Calculated properties

SbS2 (C2/m)
functional: HSE06+D3
mean distance from the Sb site to its 3 nearest neighbours: 2.627 Å